DFT results

crystal, space group, case, functional, remark, result
"Be,O-codoped wurtzite AlN with 2.08% of the cation sites occupied by Be and 2.08% of the anion sites by O", -, "zero stress, one Al47BeN47O SQS supercell, coherent switching path through the planar layered-hexagonal structure", LDA, the same calculation in r2SCAN+rVV10 missed its lab check; real films switch at far lower fields, intrinsic coercive field from the path's steepest slope (forward) 28.1 MV/cm; intrinsic coercive field from the path's steepest slope (backward) 28.2 MV/cm
beta-silicon nitride, -, "C_i, charge -1, spin 1/2, about Cs symmetry, nucleus: Si with 4 N at 1.73 to 1.74 Å, 4.8 Å from the atom with the most spin, mean of 2 alike", PBEsol on HSE06 geometries, the isotropic part lacks core polarization, isotropic ²⁹Si hyperfine coupling a -3.57 MHz; axial ²⁹Si hyperfine coupling b (A∥ = a + 2b) -0.29 MHz
S substituting for one Ni atom 4.0 Å beneath the (111) surface of ferromagnetic Ni, -, -, r²SCAN+rVV10 on rescaled rev-vdW-DF2 geometries, the same calculation in rev-vdW-DF2 missed its lab check on pure metals, "substitution energy (S taken from gaseous H2S minus H2, Ni returned to ferromagnetic solid Ni) 0.54 eV"
gas-phase dissociative electron attachment e⁻ + MoCp(NH2)2 → Mo(NH2)2 + Cp⁻, -, -, PBE0-D3(BJ)//ωB97X-D3(BJ), not checked against measurements; a ground state's spin is unsure, thermochemical threshold energy at 0 K 1.60 eV
surface reaction Co(TMEDA)Cl2(ads) + Al(CH3)2(ads) → Co(TMEDA)Cl(ads) + Al(CH3)2Cl(ads) on CoAl(110) with Al/Co termination, -, tmeda: tetramethylethylenediamine, r²SCAN+rVV10//rev-vdW-DF2, "the same calculation in rev-vdW-DF2 missed its lab check; the energy of spin polarization is rev-vdW-DF2's; may be too high, as its change with spin is borrowed; only an estimate, as no saddle converged; the slab's lower magnetic state isn't used; the top lies below the separated reactants or products", activation barrier from the separately adsorbed reactants -0.02 eV
isolated system of one neutral boron atom and one neutral nitrogen atom, -, "lowest-energy state found, separate α and β spatial orbitals", scalar-relativistic r²SCAN, -, net number of unpaired spins (0.4 Å apart) 0.00; net number of unpaired spins (0.45 Å apart) 0.00; net number of unpaired spins (0.5 Å apart) 0.00; net number of unpaired spins (0.6 Å apart) 2; net number of unpaired spins (0.7 Å apart) 2; net number of unpaired spins (0.8 Å apart) 2
clean Si(100)-p(2×2) with buckled dimers, -, "C atom (in C6H7; bonded to H and 2 C; one of 4 alike) of reacted Pt(MeCp)Me3 (split into C8H13Pt (on Si) and CH3 (on Si)), adsorbate coverage of 0.85 per nm²", r²SCAN ΔSCF on r²SCAN+rVV10 geometries, "not checked against measurements; other products may be lower; less sure, as electrons probably drifted into a level that the hole pulls down", "core-level C 1s binding-energy shift (relative to C bonded to H, 2 C and Pt in gaseous Pt(MeCp)Me3, 1.43, 1.43 and 2.33 Å from its heavy neighbours) -0.61 eV; final-state (screening) part of the C 1s shift (relative to C bonded to H, 2 C and Pt in gaseous Pt(MeCp)Me3, 1.43, 1.43 and 2.33 Å from its heavy neighbours) -1.62 eV"
TiSi2, Cmcm, "Co on Si's site, the 4c Si site whose nearest neighbor is Si at 2.51 Å", r²SCAN, its electronic state is unsure, relaxation volume (216-site supercell) -3.9 Å³; distance from the defect atom to the nearest Si atom 2.39 Å; displacement of the Co defect atom from the center of its site 0.33 Å; Bader charge of the Co defect atom -0.57 e
"one V atom on suspended single-layer 1H-NbS2 with two vertically aligned S vacancies, one per face", -, -, r²SCAN+rVV10 on rev-vdW-DF2 geometries, "not checked against measurements; noisy, as this method makes the sheet falsely magnetic", barrier to pass through the sheet from where it lands 2.40 eV
HZO, #7, "Ge_Hf, polar orthorhombic phase, Hf and Zr in alternate (001) planes, charge -2, atom: Ge with 5 O at 1.96 to 2.54 Å, part of the defect", r²SCAN, -, Bader charge of Ge (ground state) 1.41 e
V_O in an Mo(110)/a-SiO2/Mo(110) stack with 1.8 extra O atoms per nm², -, "in amorphous SiO2, 5.6 Å from the outermost electrode layer at interface 1, site with 2 Si nearest neighbours, areal density 8.9×10¹³ cm⁻²", HSE06, one site in one model, "charge state at the electrode's Fermi level 0.00 e; number of Bader electrons that the electrode gains from the defect -0.08; shortest distance across the vacancy, Si-Si 2.44 Å"
zinc-blende silicon carbide, -, "Rh_C, q = +1, without phonon-carrier scattering", HSE06 (partly with r²SCAN force constants) + T-matrix and Boltzmann transport, "the same calculation in r2SCAN missed its lab check on dopants that give free carriers; the defect's scattering is probably a little low; may not be converged in the phonon mesh; from a small supercell, whose images affect the defect strongly", threshold defect concentration (lowering the lattice thermal conductivity at 300 K by 10%) 4.5e+18 cm⁻³; threshold defect concentration (lowering the lattice thermal conductivity at 300 K by 50%) 5.7e+19 cm⁻³
a-HfO2 substrate with 6.7 OH per nm² after the Ru(DMBD)(CO)3 precursor has reacted to give surface-bound Ru(DMBD)(CO)2 and free CO, -, "reaction Ru(dmbd)(CO)2* + H2 → RuH(CO)2(dmbd·H)* (and then RuC8H12O2 leaves to the gas), 10 Pa gas pressure, 1.19 nm² cell", transition-state theory on ωB97M-V//r²SCAN+rVV10, not checked against measurements; one patch of a glass that a learned potential made; the precursor's own reaction is doubtful; the saddle may be that of another motion, log10 of the rate constant of the reaction from the adsorbed state in s⁻¹ (250 °C) 3.6
gas-phase dissociation GeCl3(OCH2CF3)⁺ → GeCl3 + OCH2CF3⁺ (rearranged), -, -, ωB97M-V//ωB97X-D3(BJ), not checked against measurements, dissociation energy at 0 K 0.72 eV
[Pd(H2O)4]²⁺(aq), -, S = 0 state in square-planar geometry, B3LYP-D4/C-PCM with no outer waters, -, bond length from Pd to water 2.039 Å
bulk zinc blende (F-43m) AlN, -, -, PBEsol on r²SCAN+rVV10 geometries, not checked against measurements, energy relative to the bulk wurtzite (P63mc) phase 44.7 meV per cation